According to rVV10, MoSSe [Cm] (+1.5% biaxial strain in the (100) plane) has a strain energy per atom of 5.955 meV per atom and an average in-plane stress (tensile positive) of 3.136 GPa.
At the PET-OMat-S (machine-learned potential) level, beta-Si3N4 (+1.5% biaxial strain in the (0001) plane, other dimensions held) shows a strain energy per atom of 8.302 meV per atom and an average in-plane stress (tensile positive) of 8.103 GPa.
According to DFT-PBEsol, In4GaSb5 [Imm2] (-2.4% biaxial strain in the (001) plane) has a strain energy per atom of 7.823 meV per atom and an average in-plane stress (tensile positive) of -1.617 GPa.
According to PET-OMAD-S (machine-learned potential), Ti2GaGe3 [Amm2, no. 38] (+0.8% biaxial strain in the (001) plane) has a strain energy per atom of 1.674 meV per atom and an average in-plane stress (tensile positive) of 2.098 GPa.
At the DFT (LDA) level, Ag2CdSiSeTe3 [Cm, no. 8] (-3.6% biaxial strain in the (100) plane) shows a strain energy per atom of 17.88 meV per atom and an average in-plane stress (tensile positive) of -2.645 GPa.
According to PET-OMat-S+D3(BJ) (machine-learned potential), full-Heusler Ba2AuSb (+1.5% biaxial strain in the (001) plane) has a strain energy per atom of 3.350 meV per atom and an average in-plane stress (tensile positive) of 1.026 GPa.
At the DFT-HSE06 level, RuAl2 [I4/mmm, no. 139] (-0.75% uniaxial strain along [110]) shows a strain energy per atom of 0.795 meV per atom and a σ (uniaxial, tension positive) of -2.501 GPa.
According to DFT-PBEsol, BeHF [I212121, no. 24] (-3% biaxial strain in the (100) plane) has a strain energy per atom of 3.782 meV per atom and an average in-plane stress (tensile positive) of -2.005 GPa.
According to PET-OMAD-S (machine-learned potential), In2Al2NP3 [Pmm2, no. 25] (+3% uniaxial strain along [010], other dimensions held) has a strain energy per atom of 8.718 meV per atom and a σ (uniaxial, tension positive) of 4.523 GPa.
At the PET-OMAD-S (machine-learned potential) level, Mg3CdS4 [P-43m, no. 215] (-2.25% uniaxial strain along [001], other dimensions held) shows a strain energy per atom of 2.564 meV per atom and a σ (uniaxial, tension positive) of -1.591 GPa.
According to MS0, Mg2SiO4 [Cmc21, no. 36] (+1.2% biaxial strain in the (001) plane) has a strain energy per atom of 2.559 meV per atom and an average in-plane stress (tensile positive) of 4.246 GPa.
According to r2SCAN+D3(BJ), HfS3 [P21/m] (+3% uniaxial strain along [100]) has a strain energy per atom of 5.748 meV per atom and a σ (uniaxial, tension positive) of 2.857 GPa.
According to rVV10, ZrS2 [P63mc, no. 186] (+3% uniaxial strain along [11-20], other dimensions held) has a strain energy per atom of 8.035 meV per atom and a σ (uniaxial, tension positive) of 3.575 GPa.
At the DFT-PBEsol level, Cd2Hg3STe4 [Cm, no. 8] (-2.4% uniaxial strain along [010]) shows a strain energy per atom of 2.456 meV per atom and a σ (uniaxial, tension positive) of -1.008 GPa.
According to DFT-HSE06, Cu3SbS4 [P-43m, no. 215] (+2.4% uniaxial strain along [111]) has a strain energy per atom of 3.703 meV per atom and a σ (uniaxial, tension positive) of 2.491 GPa.
According to PET-MAD-S 1.6 (machine-learned potential), Zr2Mo3Ir [R-3m, no. 166] (+1.5% shear strain between [11-20] and [1-100]) has a strain energy per atom of 0.753 meV per atom and a shear component of the stress tensor of 0.943 GPa.